At the HSE06 hybrid DFT level, Ptᵢ in baddeleyite (zirconium oxide) (remark: this charge state isn't settled) shows a closest platinum–oxygen distance, charge state +4 of 1.96 Å, a closest platinum–oxygen distance, charge state +2 of 1.99 Å and a closest platinum–oxygen distance, charge state 0 of 1.97 Å.
At the r2SCAN meta-GGA level, Pt on Ti's site in anatase TiO2 [I41/amd] shows a closest platinum–oxygen distance, charge state +1 of 1.94 Å, a Δr(Pt) from the lattice site, q = +1 of 0.01 Å, a closest platinum–oxygen distance, charge state -2 of 1.92 Å and a Δr(Pt) from the lattice site, q = -2 of 0.80 Å.
According to HSE06 hybrid DFT, Pt_Ga in ZnInGaO₄ (IGZO) [R3m] has a closest platinum–oxygen distance, charge state -1 of 2.00 Å and a Δr(Pt) from the lattice site, q = -1 of 0.49 Å.
According to HSE06 hybrid DFT, Pt on Al's site in α-Al2O3 [R-3c] has a closest platinum–oxygen distance, charge state -1 of 2.09 Å, a Δr(Pt) from the lattice site, q = -1 of 0.09 Å, a closest platinum–oxygen distance, charge state -2 of 1.98 Å, a Δr(Pt) from the lattice site, q = -2 of 0.73 Å, a closest platinum–oxygen distance, charge state -3 of 1.95 Å and a Δr(Pt) from the lattice site, q = -3 of 0.98 Å.